Relaxed structures from a DFT study of Ni substituting for Ru at the coincidence interface of RuAl(110) with Ta-terminated WC-type TaN(0001)

They can include metastable forms and reference structures, such as a clean host or a free molecule. Learned potentials proposed many of the starting structures, and made any amorphous part.

A periodic cell (Al72N60NiRu71Ta80), relaxed in r2SCAN with the first 64 atoms held:
284
Lattice="5.9655 8.4365 0 -11.931 8.4365 0 0.6049 -0.4314 24.0188" pbc="T T T"
Ru -0.198 3.877 0.05
Ru 2.674 3.873 0.046
Ru -9.371 7.977 0.029
Ru 2.785 8.096 0.05
Ru 5.657 8.091 0.046
Ru -6.388 12.195 0.029
Ru -3.021 3.96 0.136
Ru -6.536 7.944 0.085
Ru -0.039 8.178 0.136
Ru -3.553 12.163 0.085
Al -7.869 5.762 0.229
Al -4.887 9.981 0.229
Al 1.196 1.733 0.281
Al -4.742 5.963 0.293
Al 4.179 5.951 0.281
Al -1.648 6.105 0.28
Al -1.759 10.181 0.293
Al 1.334 10.323 0.28
Al -1.744 1.773 0.514
Al 1.239 5.992 0.514
Al -7.832 10.123 0.498
Al -4.849 14.341 0.498
N -7.121 5.087 20.329
N -4.138 9.305 20.329
N 0.288 2.91 20.411
N 2.993 4.179 20.408
N -2.124 4.574 20.388
N 0.577 5.854 20.417
N -4.454 6.329 20.361
N -9.497 6.762 20.38
N 3.271 7.128 20.411
N -1.829 7.568 20.38
N -6.803 8.029 20.374
N 5.976 8.397 20.408
N 0.858 8.792 20.388
N -9.223 9.69 20.395
N 3.56 10.072 20.417
N -1.472 10.547 20.361
N -6.514 10.981 20.38
N 1.154 11.786 20.38
N -3.82 12.247 20.374
N -6.24 13.908 20.395
Ta -5.48 4.962 21.841
Ta -7.744 6.663 21.811
Ta -5.074 7.925 21.828
Ta -2.498 9.18 21.841
Ta -4.761 10.881 21.811
Ta -2.091 12.143 21.828
Ta -0.699 1.495 21.908
Ta 2.005 2.802 21.868
Ta -3.192 3.158 21.86
Ta -0.463 4.375 21.855
Ta 2.284 5.713 21.908
Ta -2.798 6.119 21.855
Ta 4.987 7.02 21.868
Ta -0.21 7.376 21.86
Ta -10.173 8.265 21.854
Ta 2.52 8.593 21.855
Ta -7.499 9.578 21.879
Ta 0.185 10.337 21.855
Ta -7.19 12.484 21.854
Ta -4.517 13.796 21.879
Ru -2.602 7.623 24.012
Ru 0.381 11.841 24.012
Al -4.733 3.886 2.29
Ru -6.278 5.937 2.282
Ru -3.237 5.978 2.318
Al -10.75 8.022 2.336
Al -4.77 8.027 2.268
Al -1.751 8.105 2.287
Ru -6.259 10.122 2.336
Ru -3.295 10.156 2.283
Ru -0.255 10.197 2.32
Al -7.767 12.239 2.335
Al -1.789 12.246 2.27
Ru -3.276 14.34 2.336
Ru -0.24 1.743 2.411
Al -1.714 3.867 2.39
Al 1.216 3.883 2.357
Ru -0.283 5.994 2.385
Ru 2.745 5.962 2.41
Al -7.812 8.035 2.362
Al 1.271 8.085 2.388
Al 4.199 8.102 2.359
Ru -9.304 10.168 2.392
Ru 2.699 10.213 2.386
Al -4.828 12.253 2.365
Ru -6.321 14.386 2.392
Al -7.742 5.94 4.446
Al -4.756 5.952 4.43
Ru -6.244 8.046 4.41
Ru -9.252 8.053 4.44
Ru -3.262 8.063 4.409
Ru -0.273 8.079 4.448
Al -4.759 10.159 4.449
Al -1.774 10.17 4.435
Ru -6.269 12.271 4.439
Ru -3.259 12.262 4.415
Ru -0.279 12.28 4.411
Al 1.201 1.747 4.54
Al -1.766 1.754 4.516
Ru 2.702 3.85 4.462
Ru -3.257 3.861 4.453
Ru -0.277 3.868 4.481
Al -1.773 5.972 4.499
Al 1.222 5.973 4.508
Al 4.184 5.966 4.539
Ru 2.706 8.089 4.483
Ru 5.685 8.068 4.465
Al -7.743 10.158 4.464
Al 1.211 10.19 4.504
Al -4.759 14.375 4.463
Al -4.756 3.843 6.545
Ru -6.254 5.939 6.547
Al -7.734 8.057 6.497
Al -4.762 8.052 6.52
Al -1.76 8.058 6.539
Al -4.753 12.275 6.494
Al -1.771 12.268 6.531
Ru -0.283 1.761 6.626
Al -1.772 3.866 6.605
Al 1.212 3.864 6.574
Ru -3.269 5.956 6.587
Ru -0.266 5.971 6.613
Ru 2.7 5.979 6.622
Al -10.706 8.081 6.56
Al 1.211 8.084 6.606
Al 4.193 8.085 6.574
Ru -9.205 10.188 6.585
Ru -6.246 10.167 6.567
Ru -3.271 10.157 6.555
Ru -0.285 10.168 6.59
Ru 2.709 10.194 6.629
Al -7.726 12.3 6.559
Ru -6.221 14.407 6.584
Ru -3.26 14.384 6.566
Al -4.824 5.935 8.636
Ru -9.162 8.067 8.639
Ru -6.285 8.058 8.633
Al -1.838 10.155 8.644
Ru -6.182 12.287 8.636
Ru -3.311 12.278 8.63
Al 1.284 1.761 8.668
Ru -3.293 3.866 8.745
Ru -0.254 3.881 8.739
Ru 2.711 3.889 8.674
Al -7.734 5.919 8.673
Al -1.758 5.929 8.723
Al 4.268 5.981 8.666
Ru -3.255 8.011 8.655
Ru -0.307 8.061 8.745
Ru 2.735 8.099 8.735
Ru 5.696 8.11 8.674
Al -4.76 10.137 8.678
Al -7.711 10.213 8.692
Ru -0.271 12.241 8.676
Al -4.724 14.433 8.691
Al -1.755 1.792 8.768
Al 1.236 6.004 8.756
Al 1.205 10.15 8.752
Al -4.794 8.02 10.519
Al -10.667 8.113 10.532
Al -7.685 12.332 10.53
Al -1.824 12.257 10.524
Al 1.226 8.093 10.748
Al -4.725 12.288 10.748
Al -4.843 3.682 10.786
Al -1.777 3.898 10.755
Al 1.356 4.01 10.777
Ni -3.511 5.864 10.807
Al -1.885 7.872 10.783
Al -7.704 8.073 10.751
Al 4.338 8.232 10.774
Ru -0.029 1.877 10.921
Ru 2.963 6.089 10.919
Ru -0.559 10.073 10.92
Ru -6.287 5.891 10.974
Ru -0.206 5.96 11.022
Ru -3.379 10.08 10.983
Ru -9.127 10.209 10.998
Ru -6.248 10.216 10.984
Ru 2.766 10.189 11.045
Ru -6.13 14.43 10.995
Ru -3.235 14.425 10.98
Ta -0.801 1.468 13.213
Ta 1.913 2.692 13.211
Ta -3.091 3.249 13.22
Ta -0.434 4.422 13.206
Ta -5.388 4.97 13.221
Ta 2.172 5.686 13.205
Ta -2.718 6.198 13.179
Ta -7.792 6.592 13.185
Ta 4.904 6.908 13.21
Ta -0.13 7.471 13.203
Ta -5.147 7.889 13.155
Ta -10.249 8.253 13.156
Ta 2.567 8.634 13.204
Ta -2.393 9.176 13.212
Ta -7.546 9.559 13.183
Ta 0.286 10.43 13.202
Ta -4.809 10.814 13.183
Ta -2.15 12.101 13.157
Ta -7.266 12.474 13.152
Ta -4.556 13.778 13.182
N 2.958 4.169 14.649
N -7.121 5.071 14.65
N -6.845 8.013 14.646
N -4.137 9.293 14.642
N -6.555 10.939 14.641
N -3.86 12.229 14.645
N -6.275 13.886 14.65
N -3.569 15.156 14.642
N 0.254 2.88 14.68
N -4.743 3.378 14.707
N -2.077 4.627 14.688
N 0.547 5.865 14.676
N -4.434 6.335 14.655
N 3.239 7.098 14.678
N -1.772 7.587 14.688
N 5.943 8.385 14.654
N 0.906 8.838 14.686
N -9.26 9.669 14.652
N 3.534 10.084 14.685
N -1.443 10.549 14.651
Ta -0.711 1.5 16.1
Ta 1.975 2.775 16.088
Ta -3.078 3.212 16.103
Ta -0.406 4.459 16.099
Ta -5.45 4.92 16.085
Ta 2.27 5.718 16.096
Ta -2.771 6.177 16.08
Ta -7.842 6.605 16.068
Ta 4.959 6.992 16.088
Ta -0.098 7.428 16.095
Ta -5.15 7.877 16.056
Ta -10.247 8.264 16.065
Ta 2.577 8.675 16.098
Ta -2.468 9.136 16.08
Ta -7.553 9.546 16.073
Ta 0.214 10.394 16.091
Ta -4.858 10.824 16.065
Ta -2.167 12.094 16.057
Ta -7.265 12.483 16.063
Ta -4.569 13.763 16.073
N 0.29 2.91 17.541
N 2.982 4.185 17.532
N -2.089 4.612 17.535
N -7.145 5.058 17.505
N 0.592 5.866 17.54
N -4.46 6.326 17.513
N 3.273 7.126 17.541
N -1.786 7.573 17.525
N -6.842 8.016 17.507
N 5.965 8.402 17.534
N 0.893 8.827 17.535
N -4.162 9.276 17.502
N -9.241 9.676 17.523
N 3.575 10.083 17.543
N -1.479 10.542 17.512
N -6.556 10.955 17.512
N 1.198 11.793 17.531
N -3.859 12.234 17.507
N -6.258 13.894 17.522
N -3.573 15.173 17.513
Ta -7.833 6.615 18.941
Ta -5.146 7.879 18.942
Ta -4.85 10.833 18.94
Ta -2.164 12.097 18.942
Ta -0.703 1.505 18.996
Ta 1.99 2.781 18.976
Ta -3.091 3.193 18.977
Ta -0.408 4.459 18.982
Ta -5.453 4.917 18.953
Ta 2.279 5.723 18.995
Ta -2.782 6.161 18.964
Ta 4.972 6.999 18.976
Ta -0.109 7.411 18.975
Ta -10.231 8.283 18.965
Ta 2.575 8.676 18.982
Ta -2.471 9.135 18.951
Ta -7.536 9.561 18.969
Ta 0.2 10.378 18.965
Ta -7.248 12.501 18.964
Ta -4.554 13.779 18.969
